First-principles data

| Crystal | Symmetry | System | Theory | Remark | Result |
|---|---|---|---|---|---|
| CdAg₂SiTeSe₃ | Cm, no. 8 | Sr_Ag | r²SCAN+rVV10 with HSE06 band edges | - | (+1/0) thermodynamic transition level above the valence band edge 1.19 eV; (+1/0) thermodynamic transition level below the conduction band edge 0.02 eV |
| YScO2Se | P21/m | N on O's site, site 2e at 0.97 0.25 0.1, in the growth that favours it most | r²SCAN with HSE06 band edges | further charges may be stable | charge-state +1 formation energy (E_F at the VB maximum) 1.52 eV; charge-state -1 formation energy (E_F at the VB maximum) 2.38 eV |
| Sm2SCl4 | C2/c | (311) surface, ending in half a plane of Cl over half a plane of Cl and SCl | DFT (r2SCAN) | - | surface energy γ 0.35 J m-2 |
| w-AlN | - | Ru_Al | r²SCAN with HSE06 band edges | - | (0/−1) thermodynamic transition level above the valence band edge 3.68 eV; (0/−1) thermodynamic transition level below the conduction band edge 1.92 eV; (−1/−2) thermodynamic transition level above the valence band edge 4.43 eV; (−1/−2) thermodynamic transition level below the conduction band edge 1.17 eV; (−2/−3) thermodynamic transition level above the valence band edge 5.56 eV; (−2/−3) thermodynamic transition level below the conduction band edge 0.04 eV |